compound	space group	method	density [g/cm³]	mean distance to the nearest neighbour [Å]	lattice constant a [Å]	lattice constant c [Å]	shortest distance from Pd to another atom [Å]
PdFe	R-3m, #166	DFT (PBEsol)	10.13	2.644	2.675	12.88	2.644